Calculated properties

Crystal; Space group; System; Functional; Result
GaP (gallium monophosphide); F-43m; Ga vacancy at the Ga-core 30° Shockley partial, Burgers vector 1/6⟨112⟩, line along ⟨110⟩, glide plane (111), core structure: glide set, with its core atoms paired along the line, one defect per 15.4 Å of line; DFT (r2SCAN); "distance of its best site from the core's centre (charge -1) 0.8 Å; excess Voronoi volume of its best site in the clean core (charge -1) 1.2 %"
Ir (iridium); Fm-3m; Sb solute substituting for Ir at the 60° dislocation with Burgers vector 1/2⟨110⟩, slip vector 1/2⟨110⟩ on (111), line sense along ⟨110⟩, one defect per 8.1 Å of dislocation length; DFT (PBEsol); distance of its best site from the core's centre 3.5 Å
Pd (palladium); Fm-3m; fluorine interstitial at an edge dislocation with Burgers vector b = 1/2⟨110⟩, slip vector 1/2⟨110⟩ on (111), line sense along ⟨112⟩, one defect per 9.5 Å of dislocation length; DFT (PBEsol); distance of its best site from the core's centre 1.8 Å
InP (indium monophosphide); F-43m; vacancy on the P sublattice at the P core of the perfect 60° dislocation, Burgers vector 1/2⟨110⟩, line along ⟨110⟩, glide plane (111), core structure: glide set, with a 5/7 ring and a single period, one defect per 16.7 Å of line; DFT (r2SCAN); distance of its best site from the core's centre (charge +1) 1.0 Å